r²SCAN with HSE06's shift run on amorphous Al₀.₇₃Ba₀.₂Hf₀.₀₇O₁.₄₄ (remark: a learned potential made the glass) finished: theoretical Tauc gap = 5.722 eV, index of refraction at 633 nm = 1.712
r²SCAN with HSE06's shift run on amorphous HfZrOx (Hf:Zr = 90:10) (remark: a learned potential made the glass) finished: theoretical Tauc gap = 5.282 eV, index of refraction at 633 nm = 2.115
r²SCAN with HSE06's shift run on amorphous aluminum silicon oxynitride (Si/(Al+Si) = 0.39, N/(N+O) = 0.28) (remark: a learned potential made the glass) finished: theoretical Tauc gap = 5.443 eV, index of refraction at 633 nm = 1.752
r²SCAN with HSE06's shift run on amorphous Ge₀.₃₈Te₀.₂₈Se₀.₃₄ (remark: a learned potential made the glass; this method failed a lab check: Tauc gap, between like materials) finished: theoretical Tauc gap = 0.717 eV